{"compound": "monoclinic HfO₂", "system": "point defect Te_O, charge +2, on the O site with 3 Hf at 2.04 to 2.14 Å, atom: Hf with 6 O at 2.02 to 2.44 Å and 1 Te at 2.60 Å, 2.5 Å from the defect", "method": "r²SCAN", "ground-state partial charge on hafnium from Bader analysis [e]": 2.46, "change in Hf Bader charge relative to the perfect crystal [e]": -0.19}